First-principles data

Q: What does r2SCAN give for Ti2GeN4 (space group Fd-3m)?
A: The E_f is -1.1 eV atom⁻¹.

Task: estimate the HSE06 result for Ge17Se2 (space group P-3m1).
Answer: calculated band gap Eg 0.7 eV

Task: estimate the r2SCAN result for a neutral N vacancy (Vac(N)) in V2W10N13 (space group I4/mmm).
Answer: vacancy-induced change in total magnetic moment 0.00 Bohr magnetons

Q: What does r2SCAN give for GeMo2O6 (space group P42/mnm)?
A: The maximum local magnetic moment is 0.48 Bohr magnetons, the μ0M is 0.00 T, the magnitude of the spin polarisation of the Fermi-level density of states is 0.00 % and the E(lowest non-FM order) − E(FM) is -26 meV per magnetic atom.

Q: What does r2SCAN give for the (10-11) surface of Li3Mg2Ni2 (space group R-3m) (no spin)?
A: The work function φ is 2.9 eV.

Q: What does HSE06+D3 give for Bi2CuB2O7 (space group P-421m)?
A: The calculated band gap Eg is 2.7 eV.

Task: estimate the r2SCAN result for GeSi7C8 (space group P3m1).
Answer: r2SCAN-calculated ε_inf 6.73

Task: estimate the r2SCAN+rVV10 result for a neutral Te vacancy in In3Te2Se2 (space group C2/m).
Answer: vacancy-induced change in total magnetic moment 0.00 Bohr magnetons